{"compound": "α-cristobalite SiO2(101) with 4.9 single silanols per nm²", "system": "band of the Si-O stretch of OH bonded to Si (mixed with the motion of the slab's own bonds; the higher in wavenumber of 2 such; 2 modes per cell) at the reacting site after the step O-Ru(C5H5)* + HCOOH → O-Ru(O2CH)* + CpH (earlier: RuCp2 binds at O-H and loses Cp as CpH), 1.6 nm² cell", "method": "GGA-PBEsol", "remark": "the product may have lower forms", "mean length of the stretching bonds [Å]": 1.624}